With phonons alone in PBEsol, at 300 K, we obtain for LaSiH [Cmcm] an electron mean free path λ (300 K) of 16.3 nm.